Relaxed structures from a DFT study of an N dangling bond (backed by three Ga) near the interface of Al2SiO5 on GaN(0001)

They can include metastable forms and reference structures, such as a clean host or a free molecule. Learned potentials proposed many of the starting structures, and made any amorphous part.

A reaction's end (Al30Ga75H4N75O76Si15), relaxed in HSE06:
275
Lattice="11.4785 0 0 -0.4415 11.47 0 0.5053 -0.5656 23.5528" pbc="T T T"
N 0.987 10.142 0.045
N 3.575 0.942 0.053
N 0.468 1.668 0.071
N 2.716 3.965 0.103
N 8.071 5.55 0.082
N 10.279 7.847 0.079
N 7.232 8.607 0.054
N 9.376 10.874 0.086
Ga 8.448 0.721 0.503
Ga 5.303 1.461 0.461
Ga 7.576 3.729 0.558
Ga 4.51 4.536 0.605
Ga 1.422 5.305 0.647
Ga 9.873 6.011 0.632
Ga 6.693 6.833 0.636
Ga 3.628 7.553 0.556
Ga 5.839 9.841 0.569
Ga 2.824 10.645 0.564
Ga 2.296 2.132 0.694
Ga 10.7 2.999 0.668
Ga 0.589 8.348 0.666
Ga 8.932 9.087 0.732
Ga -0.331 11.384 0.727
N 8.472 0.691 2.483
N 5.417 1.46 2.485
N 7.594 3.746 2.513
N 3.617 7.562 2.543
N 5.846 9.886 2.532
N 2.279 2.212 2.639
N 10.685 2.986 2.606
N 4.515 4.502 2.558
N 1.428 5.301 2.589
N 9.824 6.042 2.581
N 6.722 6.814 2.588
N 0.558 8.336 2.597
N 8.944 9.104 2.646
N 2.751 10.609 2.57
N -0.347 11.383 2.644
Ga 6.712 0.197 3.171
Ga 3.647 0.929 3.159
Ga 8.907 2.469 3.176
Ga 5.833 3.224 3.172
Ga 2.748 3.998 3.202
Ga 11.144 4.77 3.223
Ga 8.043 5.53 3.187
Ga 4.945 6.294 3.181
Ga 1.883 7.071 3.239
Ga 10.274 7.823 3.237
Ga 7.152 8.601 3.21
Ga 4.072 9.351 3.177
Ga 1.009 10.122 3.241
Ga 9.351 10.903 3.229
Ga 0.53 1.706 3.258
N 6.722 0.186 5.136
N 3.634 0.937 5.146
N 8.921 2.469 5.133
N 5.835 3.239 5.13
N 8.048 5.529 5.144
N 4.948 6.296 5.137
N 4.075 9.355 5.146
N 0.535 1.7 5.205
N 2.746 3.999 5.161
N 11.145 4.765 5.167
N 1.869 7.069 5.184
N 10.268 7.834 5.183
N 7.157 8.598 5.162
N 0.986 10.126 5.192
N 9.363 10.896 5.175
Ga 11.573 -0.085 5.831
Ga 8.481 0.695 5.795
Ga 5.389 1.458 5.771
Ga 2.316 2.211 5.8
Ga 10.686 2.982 5.788
Ga 7.597 3.741 5.769
Ga 4.512 4.516 5.774
Ga 1.434 5.278 5.797
Ga 9.818 6.043 5.778
Ga 6.709 6.806 5.769
Ga 3.644 7.576 5.797
Ga 0.556 8.349 5.828
Ga 8.924 9.106 5.796
Ga 5.829 9.873 5.789
Ga 2.758 10.629 5.809
N 8.495 0.694 7.746
N 5.382 1.467 7.724
N 10.695 2.983 7.74
N 7.601 3.739 7.722
N 4.504 4.518 7.727
N 1.435 5.281 7.745
N 9.83 6.045 7.721
N 6.705 6.804 7.72
N 3.645 7.57 7.744
N 5.826 9.875 7.746
N 11.565 -0.09 7.798
N 2.305 2.21 7.776
N 0.567 8.363 7.782
N 8.929 9.101 7.751
N 2.748 10.622 7.782
Ga 6.715 0.202 8.344
Ga 8.05 5.54 8.305
Ga 3.64 0.929 8.402
Ga 0.525 1.703 8.387
Ga 8.935 2.479 8.372
Ga 5.822 3.252 8.357
Ga 2.752 4.009 8.385
Ga 11.151 4.766 8.353
Ga 4.944 6.288 8.397
Ga 1.889 7.065 8.385
Ga 10.273 7.831 8.361
Ga 7.153 8.587 8.36
Ga 4.069 9.336 8.424
Ga 9.348 10.875 8.422
Ga 0.991 10.145 8.466
N 8.073 5.553 10.232
N 6.71 0.233 10.271
N 8.949 2.497 10.335
N 5.815 3.271 10.305
N 11.167 4.761 10.305
N 1.895 7.061 10.319
N 10.307 7.819 10.299
N 7.141 8.575 10.302
N 3.638 0.924 10.374
N 0.504 1.699 10.356
N 2.739 4.01 10.357
N 4.939 6.265 10.357
N 4.069 9.306 10.381
N 9.308 10.866 10.403
N 0.977 10.178 10.485
Ga 7.598 3.799 10.847
Ga 9.83 6.045 10.844
Ga 5.402 1.474 10.932
Ga 2.288 2.21 10.882
Ga 1.432 5.307 10.948
Ga 6.719 6.784 10.884
Ga 0.581 8.33 10.939
Ga 5.843 9.891 10.899
Ga 11.484 -0.056 11.042
Ga 8.438 0.723 10.96
Ga 10.701 3.011 10.97
Ga 4.498 4.511 11.032
Ga 8.909 9.025 10.997
Ga 3.637 7.528 11.104
Ga 2.813 10.603 11.105
H 9.026 8.668 12.484
O 6.002 10.338 12.616
O 2.236 2.094 12.747
O 7.569 3.837 12.696
O 9.794 5.676 12.691
O 6.851 6.417 12.673
O 8.342 1.095 12.832
O 5.453 1.827 12.795
O 0.957 8.194 12.752
O 11.082 0.387 12.9
O 11.11 3.165 12.879
O 4.161 4.168 12.907
O 1.184 5.464 12.851
O 3.562 7.085 12.883
O 3.293 10.496 12.88
Al 7.108 2.273 13.408
Al 0.616 1.784 13.511
Al 11.142 4.84 13.473
Al 8.196 5.437 13.493
Al 3.866 2.251 13.598
Al 2.151 6.662 13.778
Al 9.502 0.199 13.885
O 8.143 10.105 14.006
Si 6.458 10.082 14.099
Si 0.555 8.826 14.182
Al 6.367 7.05 14.275
Si 4.281 4.777 14.432
O 1.342 10.207 14.446
Si 2.868 10.822 14.379
O 10.499 8.899 14.479
O 8.139 7.046 14.61
O 5.958 8.652 14.63
O 3.453 0.921 14.668
O 5.562 5.611 14.832
Al 8.839 8.647 14.846
O 8.752 4.487 14.868
O 7.098 2.41 15.082
O 4.101 3.267 15.129
O 2.954 5.516 15.087
O 1.156 7.54 15.07
O 6.486 -0.287 15.173
O 0.781 1.711 15.186
O 11.195 5.247 15.252
O 9.716 0.76 15.469
O 3.558 10.295 15.835
Si 9.768 4.755 16.013
Al 0.11 6.747 16.422
O 8.612 9.255 16.413
Al 1.067 0.81 16.566
Si 6.671 2.421 16.576
Al 5.61 -0.37 16.65
Al 3.613 2.392 16.713
O 5.3 1.516 16.839
O 10.115 3.361 16.822
O 1.795 3.5 16.936
O 9.702 6.101 16.949
O 0.778 10.568 16.875
Al 9.493 1.365 17.018
Al 2.795 5.039 16.952
O 2.688 0.975 17.308
O 6.628 3.86 17.256
O 1.472 6.17 17.404
O 11.167 8.141 17.385
Al 2.655 10.63 17.382
O 7.764 1.584 17.527
Al 0.247 3.234 17.654
O 3.891 6.563 17.669
O 6.715 6.736 17.735
O 4.012 3.851 17.759
Si 8.151 9.7 17.837
O 6.54 10.139 17.794
O 11.315 1.382 17.867
Si 0.4 9.409 17.962
O 9.367 -0.281 18.245
Al 8.439 6.717 18.218
O 2.032 9.038 18.179
O 4.209 10.803 18.212
Al 2.424 7.307 18.439
Si 5.316 6.866 18.501
Al 5.563 4.081 18.591
O 8.447 8.425 18.801
O 11.33 4.1 19.105
Al 10.762 0.145 19.25
O 4.939 8.272 19.208
Al 5.415 10.003 19.2
O 11.239 10.182 19.187
O 8.842 5.297 19.264
Al 7.565 1.732 19.386
O 9.181 2.544 19.375
O 5.361 5.57 19.549
Si 9.787 4.074 19.616
O 6.152 2.776 19.68
O 7.101 0.13 20.034
O 2.067 6.926 20.035
H 4.576 2.191 20.433
O 10.691 0.903 20.9
O 5.36 9.981 21.038
O 1.7 -0.393 21.272
O 7.745 2.071 21.326
O 1.389 2.563 21.319
O 4.54 2.553 21.331
O 10.15 3.805 21.251
O 2.318 4.722 21.329
O 9.385 7.282 21.321
O 6.339 7.503 21.347
O 8.034 9.826 21.334
O 2.9 9.015 21.363
O 6.656 4.512 21.483
Al 5.635 5.908 21.527
O 0.304 6.038 21.492
Si 2.391 6.364 21.504
O 4.029 6.69 21.509
O 0.223 8.644 21.464
Si 6.749 10.767 21.481
Al 9.499 2.142 21.568
Si 6.357 2.961 21.575
Al 0.448 4.248 21.603
Al 4.577 8.451 21.589
Al 7.924 8.121 21.71
Al 0.835 0.971 21.78
Si 1.509 9.596 21.831
Al 2.954 3.202 21.874
Si 10.87 7.32 21.88
H 8.556 5.016 22.616
H 9.888 10.226 22.623
N 7.179 -0.34 23.238
N 9.472 1.935 23.447
N 6.296 2.694 23.376
N 2.31 6.526 23.381
N 11.691 4.172 23.528
N 5.469 5.729 23.537
N 4.619 8.75 23.511
